| compound | method | remark | energy required to break the bond at T = 0 K [eV] |
|---|---|---|---|
| the gas-phase dissociation FeO(OH) → FeO + OH | B2GP-PLYP-D3(BJ)//ωB97X-D3(BJ) | not checked against measurements; the double hybrid and the other functionals disagree; a ground state's spin is unsure | 4.42 |
| the gas-phase dissociation HfBr(NMe2)3 → Hf(NMe2)3 + Br | PBE0-D3(BJ)//ωB97X-D3(BJ) | not checked against measurements | 4.98 |
| the gas-phase dissociation AlMePh → AlMe + Ph | ωB97M-V//ωB97X-D3(BJ) | not checked against measurements | 2.20 |
| the gas-phase dissociation SnCl2Br → SnCl2 + Br | B2GP-PLYP-D3(BJ)//ωB97X-D3(BJ) | not checked against measurements | 1.28 |
| gas-phase dissociation SnH2Me2 → SnH2Me + CH3 | ωB97M-V//ωB97X-D3(BJ) | not checked against measurements | 2.95 |
| gas-phase dissociation Si(OH)2(OEt) → Si(OH)2 + OEt | CCSD(T)//ωB97X-D3(BJ) | not checked against measurements; a structure keeps a stray imaginary mode | 2.86 |
| the gas-phase dissociation TaMeCl2 → TaCl2 + CH3 | ωB97M-V//ωB97X-D3(BJ) | not checked against measurements; a ground state's spin is unsure | 3.11 |
| S atom loss from gaseous TeS2 to form TeS | ωB97M-V//ωB97X-D3(BJ) | not checked against measurements | 2.44 |
| gas-phase dissociation Al(OMe)3 → Al(OMe)2 + OCH3 | B2GP-PLYP-D3(BJ)//ωB97X-D3(BJ) | not checked against measurements | 4.89 |
| gas-phase dissociation InMe2(NSi2H6) → InMe(NSi2H6) + CH3 | r²SCAN-D4//ωB97X-D3(BJ) | not checked against measurements | 2.40 |
| gas-phase dissociation HfCl2(OiPr) → HfCl(OiPr) + Cl | ωB97M-V//ωB97X-D3(BJ) | not checked against measurements; the spin-orbit correction may lower a closed shell slightly too much | 5.03 |
| loss of CF3 from AlH2(CF3) to give AlH2 in the gas phase | PBE0-D3(BJ)//ωB97X-D3(BJ) | not checked against measurements | 3.15 |
| gas-phase dissociation SnMeF → SnMe + F | r²SCAN-D4//ωB97X-D3(BJ) | not checked against measurements | 5.10 |
| the gas-phase dissociation PO(OH) → PO + OH | B2GP-PLYP-D3(BJ)//ωB97X-D3(BJ) | not checked against measurements | 4.66 |
| loss of AsH3 from AlH3(AsH3) to give AlH3 in the gas phase | CCSD(T)//ωB97X-D3(BJ) | not checked against measurements | 0.42 |
| gas-phase dissociation WF5(NEt2) → WF5 + NEt2 | PBE0-D3(BJ)//ωB97X-D3(BJ) | not checked against measurements | 3.06 |
| the gas-phase dissociation SnI2 → SnI + I | ωB97M-V//ωB97X-D3(BJ) | not checked against measurements | 2.51 |
| gas-phase dissociation ZnH(SMe) → Zn(SMe) + H | CCSD(T)//ωB97X-D3(BJ) | not checked against measurements | 3.34 |
| the gas-phase dissociation SiMe2(tBu) → SiMe2 + tBu | ωB97M-V//ωB97X-D3(BJ) | not checked against measurements | 2.15 |
| the gas-phase dissociation InF2(OH) → InF2 + OH | PBE0-D3(BJ)//ωB97X-D3(BJ) | not checked against measurements | 3.24 |
| loss of CF3 from Ta(CF3)Cl4 to give TaCl4 in the gas phase | ωB97M-V//ωB97X-D3(BJ) | not checked against measurements | 2.11 |
| loss of C2H4 from SnCl2(C2H4) to give SnCl2 in the gas phase | r²SCAN-D4//ωB97X-D3(BJ) | not checked against measurements | 0.36 |
| H atom loss from gaseous MgH(NH2) to form Mg(NH2) | PBE0-D3(BJ)//ωB97X-D3(BJ) | not checked against measurements | 2.80 |
| the gas-phase dissociation BMe(NMe2)2 → BMe(NMe2) + NMe2 | PBE0-D3(BJ)//ωB97X-D3(BJ) | not checked against measurements | 4.45 |